Computed values

formula	symmetry	case	method	result	measured
CuPt-ordered In0.5Al0.5P	R3m	-	r2SCAN	bulk elastic modulus 78 GPa	-
Ac2CuO4	P4/nmm	-	r²SCAN+U	calculated smallest valence-to-conduction band separation at the same k-point 1.21 eV	-
Cs6Rb2HfSnO8	Pc	-	r2SCAN	magnetic moment 0.00 μ_B/atom	-
delafossite LaCuO2	R-3m	temperature: 300	Boltzmann equation in r²SCAN+U	r2SCAN+U BTE lattice thermal conductivity κ_lat at 300 K, averaged over x, y and z 16.49 W/mK; lowest directional κ_L at 300 K (r²SCAN+U) 13.58 W/mK; ratio of the largest to the smallest principal lattice thermal conductivity at 300 K in r2SCAN with a Hubbard U correction 1.6; r2SCAN+U average phonon linewidth-to-frequency ratio at 300 K 2.5 %; κ_C/(κ_P + κ_C) at T = 300 K (r2SCAN+U phonon BTE) 0.90 %	-
AlOF	P-6m2	temperature: 300	r2SCAN	phonon thermal conductivity κ_ph in the direction where it is highest, from the Boltzmann equation with r2SCAN at 300 K 74.79 W/mK; isotopically pure average lattice thermal conductivity at 300 K (r2SCAN, BTE) 55.50 W/mK; four-phonon contribution to the total scattering rate of heat-carrying phonons at 300 K (BTE, r2SCAN) 6.5 %; κ-weighted median phonon MFP (r2SCAN, BTE, 300 K) 32.7 nm; phononic thermal conductivity κ_ph parallel to the crystallographic a axis at 300 K from the BTE at the r2SCAN level 45.81 W/mK; κ_L along b at 300 K (r2SCAN, phonon BTE) 45.81 W/mK	-
Ag2Be17S18	P-421m	-	r2SCAN	calculated density 2.89 g/cm3; decomposition energy (negative if stable) 31 meV per atom; atomization energy per atom 4.44 eV per atom	-
Rb2ThSe3	C2/m	-	HSE06	calculated VBM–CBM gap 3.43 eV	-
Ti3SnO7	P21/m	-	r²SCANh	calculated smallest valence-to-conduction band separation at the same k-point 2.59 eV; bandgap calculated with spin–orbit coupling (SOC) 2.40 eV; calculated density 4.75 g/cm3; decomposition energy (negative if stable) 45 meV per atom	-
CaAl2Si2As2	R-3m	temperature: 300	Boltzmann equation in the hybrid HSE06	average lattice thermal conductivity at 300 K from the Boltzmann transport equation (HSE06) 17.83 W/mK; smallest eigenvalue of the HSE06 κ_l tensor at 300 K 12.71 W/mK; κ_lat anisotropy (most conductive over least conductive direction) at T = 300 K in HSE06 1.6; mode-averaged phonon linewidth normalized by frequency at 300 K with the HSE06 hybrid functional 0.6 %; wave-like tunneling fraction of κ_L at 300 K from the Boltzmann transport equation with HSE06 0.92 %	-
(111) tetragonal Mo5Si3 surface	I4/mcm	-	r2SCAN	E_surf 2.60 J/m^2	-
ε-CoSi	-	-	r2SCAN	formation energy per atom -0.48 eV per atom	formation enthalpy -100 kJ/mol (298 K)
HfSiO4	P6422	-	PBE0	calculated VBM–CBM gap 7.11 eV	HfSiO4 (amorphous): band gap 6.0 eV